* changchengite (IrBiS), uniaxial strain ∥ [001]: -3.6%: TASK (remark: doubtful) harmonic average of the effective mass of holes over crystal directions 0.393 m_e
* CH4N2S (P-421m): r²SCAN+D3(BJ) harmonic average of the effective mass of holes over crystal directions 2.242 m_e
* LaAgF4 (P4/mmm): WC (remark: doubtful) harmonic average of the effective mass of holes over crystal directions 6.464 m_e
* C$_{6}$H$_{20}$Cl$_{2}$N$_{2}$O$_{10}$ (No. 15), P = 3 GPa: rVV10 (remark: doubtful) harmonic average of the effective mass of holes over crystal directions 7.787 m_e
* W3MoO12 (Pmmm), -1.6% biaxial strain in the (010) plane: DFT-PBEsol (remark: doubtful) harmonic average of the effective mass of holes over crystal directions 1.668 m_e
* trigonal Se (P3121), +1.5% shear strain between [11-20] and [0001]: SCAN+rVV10 (remark: doubtful: it relaxed to a cell whose proportions differ from the given one's by over 8%) harmonic average of the effective mass of holes over crystal directions 0.359 m_e, median optical transition energy 3.407 eV, ΔE vs. the undeformed cell 0.454 meV per atom, stress in shear 0.322 GPa; vs experiment: unstrained Se (trigonal, P3121): hole mass = 1.4 m_e (density-of-states)
* Mg$_{3}$Cd$_{2}$S$_{2}$Te$_{3}$ (No. 8): MGGAC harmonic average of the effective mass of holes over crystal directions 0.607 m_e
* monoclinic L-histidine (C$_{6}$H$_{9}$N$_{3}$O$_{2}$): optB88-vdW harmonic average of the effective mass of holes over crystal directions 3.334 m_e